First-principles data

Calculations on Li2NbO7SrTa [I4mm] (-2% strain applied along the [001] axis) with GGA-PBEsol yield a V/N of 11.6 A^3/atom.